Simulation summary

Within PBEsol, quasi-harmonic to first order, CaPdAs (P-6m2) is found to have an average linear thermal expansion coefficient at 300 K (PBEsol) of 12.1 10⁻⁶/K, a PBEsol mean coefficient of linear thermal expansion (CLTE) between 300 and 1000 K of 12.7 10⁻⁶/K and a PBEsol Grüneisen parameter γ at 300 K of 1.09. Ba2LuSbO6 (Fm-3m) was studied in a calculation of effective masses (r2SCAN on HSE06's structure, without spin-orbit coupling), where its magnitude of the exchange splitting of the valence band edge equals 0.00 eV. Within DFT (r2SCAN), RbLiCdO2 (C2/m) is found to have a hole effective mass in the heaviest direction of 12.29 m_0, an energy separation between the highest and second-highest valence bands at the VBM k-point of 0.15 eV, a minimum energy separation to the next conduction band for states near the CBM of 1.91 eV, a closest approach in energy of the top valence band to the next lower band around the VBM of 0.01 eV, an abs(E_c↑ − E_c↓) of 0.00 eV and a magnitude of the exchange splitting of the valence band edge of 0.00 eV. Within DFT (r2SCAN), InGaUO6 (P312) is found to have an E_f of -2.47 eV atom⁻¹. LiMgIrSn (F-43m) was studied in DFT (r2SCAN), where its average volume per atom equals 16.2 Å^3/atom. Na2CrSe2 (Ibam) was studied in r2SCAN+rVV10, where its magnetic moment per atom equals 0.00 μ_B/atom. Within r2SCAN+rVV10, demicheleite-(Br) (BiSBr) (Pnma) is found to have a hole effective mass in the heaviest direction of 2.38 m_0, an energy separation between the highest and second-highest valence bands at the VBM k-point of 0.33 eV, a minimum energy separation to the next conduction band for states near the CBM of 0.00 eV, a closest approach in energy of the top valence band to the next lower band around the VBM of 0.00 eV and an average effective mass of the heavier carrier of 1.54 m_0. TlCuZrSe3 (Cmcm) was studied in r2SCAN+rVV10, where its frequency of the lowest-lying optical mode equals 33 cm^-1 and its highest optical phonon frequency for q → 0 including the nonanalytic term equals 248 cm^-1.